Formula, Symmetry, Method, Result
rhombohedral O9 Ra3 Yb4, R32, r²SCAN, saturation magnetisation μ_0M_s 0.17 T
Sc2RuGa3, P63/mmc, r²SCAN, mean Sc Bader volume 11.9 Å^3; mean Ru Bader volume 22.6 Å^3; mean Ga Bader volume 17.8 Å^3
rhombohedral As2 C3 Zr5, R3̄m, r²SCAN, reflectance (λ = 450 nm) 45 %; reflectance (λ = 550 nm) 46 %; reflectance (λ = 633 nm) 46 %; reflectance (λ = 650 nm) 45 %
rhombohedral As2 Ga2 O7 Ra1, R32, r²SCAN, electron effective mass in the ab plane 1.8 m_e; effective mass of electrons along the crystallographic c axis 4.7 m_e
monoclinic Cl8 Cs1 Cu2 Tc1, C2/m, r2SCAN+U+rVV10, net spin moment 0.17 μB per atom
triclinic Cl6 I1 Sb1, P1̄, r2SCAN+rVV10, theoretical band gap E_g 1.53 eV
tetragonal As2 Ir2 K1, I4/mmm, r²SCAN, K 3p PDOS per atom integrated over occupied states 6.0; band center ε_3p − E_F of occupied K states -15.51 eV; Ir 5d PDOS per atom integrated over occupied states 7.9; band center ε_5d − E_F of occupied Ir states -3.70 eV; As 4s PDOS per atom integrated over occupied states 1.7; band center ε_4s − E_F of occupied As states -12.18 eV
monoclinic C₁₃H₁₇Cl₂NO, P2₁, HSE06, theoretical minimum direct band gap 5.11 eV; theoretical E_g^SOC 5.08 eV
orthorhombic Br1 Mn1 O2 Sr1, Cmcm, r2SCAN+U, E above hull 0.0 meV per atom; crystal density 4.30 g/cm3
rhombohedral Bi1 Cs1 F6, R3̄, r²SCAN, F 2p PDOS per atom integrated over occupied states 5.6; occupied F 2p band center relative to the valence band maximum -0.87 eV
trigonal Ge2 In2 Sr1, P3̄m1, r²SCAN, Ge 4p PDOS per atom integrated over occupied states 3.3; band center ε_4p − E_F of occupied Ge states -2.58 eV
trigonal Al2 Cu3 Pd4, P3̄m1, r²SCAN, shear modulus G 60.0 GPa; Young's modulus 161 GPa; lateral contraction ratio ν 0.34; crystal density 9.25 g/cm3; bulk modulus −V(∂P/∂V) 172 GPa; universal elastic anisotropy index 2.3